DFT results

Q: What does HSE06 on r2SCAN geometries give for an O atom (of a hydroxyl; neighbours Zn at 1.96 Å (which has 4 O), Zn at 2.01 Å (4 O); H at 0.967 Å; 0.97 Å from the defect) at interstitial H (charge -1; as a hydroxyl; nearest metals Zn at 2.4 Å, Zn at 2.4 Å, Ga at 2.7 Å, In at 3.0 Å and Zn at 3.4 Å) in InGaZnO₄ in a low-density amorphous state at 5.24 g/cm³ (remark: such values missed their lab check; a learned potential made the glass; metals trap two of the electrons, and in HSE06 such forms are almost never as stable as charge +1; includes a lasting rearrangement of the glass)?
A: The NQCC C_Q for ¹⁷O is -6.63 MHz and the asymmetry parameter η of the electric field gradient tensor is 0.30.